| compound | symmetry | system | method | result |
|---|---|---|---|---|
| SrCaFe2O4 | P4/mmm | - | r2SCAN+U+rVV10 | density 4.85 g/cm3; signed distance to the hull of all other phases (positive above) 33 meV per atom |
| Y2Be2O5 | Cc | - | r²SCAN | density 4.99 g/cm3; cohesive energy 6.74 eV/atom |
| VW2CrB6 | Amm2 | no spin | r²SCAN | density 10.15 g/cm3; cohesive energy 6.55 eV/atom; DOS at E_F 0.494 per eV per atom |
| AgTaCl8 | P2/c | - | r2SCAN+rVV10 | density 3.74 g/cm3; signed distance to the hull of all other phases (positive above) 49 meV per atom; cohesive energy 3.34 eV/atom |
| BeB2O4 | I-4 | - | PBE | density 3.17 g/cm3; cohesive energy 6.53 eV/atom |
| Sr3In2As4 | Pnnm | - | r²SCAN | density 5.03 g/cm3; signed distance to the hull of all other phases (positive above) -17 meV per atom; cohesive energy 3.47 eV/atom |
| Nb5Bi4 | I4/m | - | r²SCAN | density 10.46 g/cm3; cohesive energy 4.63 eV/atom; DOS at E_F 0.49 per eV per atom |
| Zr2BrCl | P3m1 | - | rev-vdW-DF2 | density 5.33 g/cm3; signed distance to the hull of all other phases (positive above) 62 meV per atom; DOS at E_F 0.73 per eV per atom |